In experiments on Ba5Ta4O15 (P-3m1), the static permittivity is 30 (ceramic, microwave frequency). DFT-r2SCAN predicts that Ba5Ta4O15 (P-3m1) has an ε_s of 39.0. In experiments on Ca5(PO4)3F (P63/m), the shear modulus is 46.6 GPa (fluorapatite, isotropic polycrystalline average), the Young's modulus is 120 GPa (single crystal), the Poisson's ratio is 0.28 (apatite, powder, natural mineral, isotropic compact, extrapolated from high pressure to full density, ultrasonic wave propagation), the C11 is 143.4 GPa (fluorapatite, single crystal, 298 K, natural crystal, ultrasonic pulse superposition), the C12 is 44.5 GPa (fluorapatite, single crystal, 298 K, natural crystal, ultrasonic pulse superposition) and the C13 is 57.5 GPa (fluorapatite, sonic velocity). DFT-HSE06 gives fluorapatite (Ca5(PO4)3F) an isotropic shear modulus of 42.0 GPa, a polycrystalline elastic modulus E of 109 GPa, an aggregate Poisson's ratio of 0.293, an elastic tensor component C11 of 139 GPa, an elastic tensor component C12 of 40.5 GPa and an elastic tensor component C13 of 65.8 GPa.